With PBEsol, we obtain for Mg6W3O14N (Cm) (pair in the middle configuration) (remark: doubtful: two programs disagree under PBEsol) a defect–defect interaction energy (negative if attractive) of -1.153 eV. Calculations on Mg8PSe7 (Immm) (two solute atoms near each other) with CHGNet 0.3.0 (machine-learned potential) yield a defect–defect interaction energy (negative if attractive) of -0.884 eV. With HSEsol, we obtain for Ir13AuRh2 (C2) (two solute atoms far from each other) (remark: doubtful: it includes the strain energy of another functional's geometry) a defect–defect interaction energy (negative if attractive) of 0.122 eV. With PBEsol, we obtain for La4Pt2Pd6Al7Ni (P-42m) (two solute atoms far from each other) (remark: doubtful) a defect–defect interaction energy (negative if attractive) of -0.085 eV.